Compound  Symmetry  System  Functional  Remark  Ga 2p core-level binding energy shift relative to substitutional Ga on the Si site in charge state -1 [eV]
α-quartz SiO2  P3221  Ga on Si's site next to interstitial Cu, charge 0, atom: Ga with 4 O at 1.77 to 1.87 Å, part of the defect  PBEsol ΔSCF on r2SCAN geometries  such values missed their lab check, which had only other elements  1.39